{"compound": "Cr₂Y₂CSi₂", "space_group": "C2/m, monoclinic", "system": "(1 0 0) face, 12.8 Å film", "method": "DFT (r2SCAN)", "remark": "doubtful", "surface energy [J/m²]": 1.83}
{"compound": "Nb₂Ta₂CN₃", "space_group": "P3̄m1, trigonal", "system": "(112̄0) face, 4.6 Å film", "method": "DFT (r2SCAN)", "density of states within about 0.2 eV of the Fermi level [states/eV per atom]": 0.470}
{"compound": "GaIn₃P₃Sb", "space_group": "Amm2, orthorhombic", "system": "(0 1 0) face, 16.7 Å film", "method": "hybrid DFT (HSE06)", "electron affinity [eV]": 4.10}
{"compound": "Mo₉W₁₁HfC₂₁", "space_group": "P31m, trigonal", "method": "DFT (r2SCAN)", "lattice constant a [Å]": 5.063, "lattice constant c [Å]": 19.83}
{"compound": "Cu₃Au₂", "space_group": "I4/mmm, tetragonal", "system": "(1 0 1) face, 9.0 Å film", "method": "AM05", "density of states within about 0.2 eV of the Fermi level [states/eV per atom]": 0.281}
{"compound": "Ag2SnS2Se", "space_group": "Cmc21", "method": "PET-MAD-S 1.6 (machine-learned potential)", "volume [Å³ per atom]": 25.6}
{"compound": "Cr2Pt6B", "space_group": "Fm-3m", "system": "(111) surface, 4.6 Å film", "method": "optB86b-vdW+SOC", "net moment [μB per atom]": 0.70}
{"compound": "AgSr₂", "space_group": "I4/mcm, tetragonal", "system": "(1 0 1) face, 7.9 Å film", "method": "hybrid DFT (HSE06)", "computed band gap [eV]": 0.00}